DFT results

compound & case & theory & remark & intrinsic coercive field from the path's steepest slope (forward) [MV/cm] & intrinsic coercive field from the path's steepest slope (backward) [MV/cm] \\
\hline
polar orthorhombic ZrO2 (space group 29) with cation-site Sr at 3.12% and compensating O vacancies on 1.56% of the O sublattice & (001) film at -2% biaxial strain, one quasi-random Zr31SrO63 cell, uniform polarization reversal with oxygen crossing the cation planes, through Pbcm & PBEsol & the same calculation in r2SCAN+rVV10 missed its lab check; real films switch at far lower fields & 16.2 & 17.7 \\
ZrO2 (polar orthorhombic, No. 29) doped with La on 3.12% of cation sites and F on 1.56% of anion sites & stress-free, one quasi-random Zr31LaO63F cell, uniform polarization reversal through the tetragonal structure & PBEsol & the same calculation in r2SCAN+rVV10 missed its lab check; real films switch at far lower fields & 9.6 & 9.7 \\
polar orthorhombic HfO2 (space group 29) with cation-site Yb at 6.25% and compensating O vacancies on 1.56% of the O sublattice & stress-free, one quasi-random Hf30Yb2O63 cell, uniform polarization reversal with the polar and spacer layers swapping roles & r2SCAN & the same calculation in r2SCAN+rVV10 missed its lab check; another path to the same state is lower; real films switch at far lower fields & 14.2 & 12.8 \\
wurtzite GaN with La on 8.33% of the cation sites & (0001) film at -1% biaxial strain, one quasi-random Ga44La4N48 cell, uniform polarization reversal through the layered hexagonal structure & r2SCAN+rVV10 & this method missed its lab check; real films switch at far lower fields & 45.8 & 44.3 \\
polar orthorhombic HfO2 (space group 29) with cation-site Ca at 3.12% and compensating O vacancies on 1.56% of the O sublattice & (111) film at +1% biaxial strain, one quasi-random Hf31CaO63 cell, uniform polarization reversal with oxygen crossing the cation planes, through Pbcm & r2SCAN & the same calculation in r2SCAN+rVV10 missed its lab check; real films switch at far lower fields & 20.1 & 19.2 \\
polar orthorhombic ZrO2 (space group 29) with cation-site Fe at 6.25% and compensating O vacancies on 1.56% of the O sublattice & stress-free, one quasi-random Zr30Fe2O63 cell, uniform polarization reversal with the polar and spacer layers swapping roles & r2SCAN & the same calculation in r2SCAN+rVV10 missed its lab check; real films switch at far lower fields & 6.5 & 5.7 \\
wurtzite GaN with Sc on 41.7% of the cation sites & (0001) film at -3% biaxial strain, one quasi-random Ga28Sc20N48 cell, uniform polarization reversal through the layered hexagonal structure & LDA & the same calculation in r2SCAN+rVV10 missed its lab check; real films switch at far lower fields & 33.4 & 33.4 \\
Pca2₁ ZrO2 with Lu on 3.12% and Nb on 3.12% of the cation sites & stress-free, one quasi-random Zr30LuNbO64 cell, uniform polarization reversal with the polar and spacer layers swapping roles & PBEsol & the same calculation in r2SCAN+rVV10 missed its lab check; another path to the same state is lower; real films switch at far lower fields & 15.2 & 15.2 \\